DFT results

We ran hybrid DFT (HSE06) on F40Mg7Sb8Sn [No. 1] and found that its calculated band gap is 5.14 eV. When potassium cyanamide (K2CN2) [No. 12] is calculated with evGW0, the calculated band gap is 6.30 eV.